First-principles data

Formula  System  Method  Remark  Result
bare anatase TiO2(101)  ordered monolayer of the thiol C11H22S (R-SH → RS* + H*, R = undec-10-enyl, H* on a surface anion), 5.17 molecules per nm², 2 per cell  r²SCAN+rVV10 on rev-vdW-DF2 geometries  not checked against measurements; protons moved, so the layer isn't quite the equation's product  SAM formation energy per molecule vs the unfunctionalized surface and gas-phase precursor (negative if exothermic) -1.65 eV
bare Cu(111) surface  ordered monolayer of the thiol C18H38S (R-SH → RS* + ½ H2, R = octadecyl), areal density 3.64 nm⁻², 1-molecule supercell  rev-vdW-DF2  not checked against measurements; without the metal adatoms that real thiolates bind  SAM formation energy per molecule vs the unfunctionalized surface and gas-phase precursor (negative if exothermic) -2.58 eV; ΔE<sub>rxn</sub> per unit area (vs uncoated surface + gas, negative if exothermic) -9.4 eV/nm²